Si2Cl6 adsorbed on Ni/Si-terminated NiSi(111) precovered with 7.8 Ni per nm², 1.16 nm² cell | RPBE//rev-vdW-DF2 (remark: the same calculation in rev-vdW-DF2 missed its lab check on clean surfaces; an adsorbed state may be short-lived) | adsorption energy (negative if bound): 0.54 eV
diamond cubic Si, N-Al pair (NSi–AlSi), charge -1, Cs symmetry | HSE06 at r2SCAN's lattice | mean distance from N to 2 Si neighbours (for the defect's N, 64-site cell, one k-point): 1.801 Å | bond length Al-N (at the defect, 64-site cell, one k-point): 1.948 Å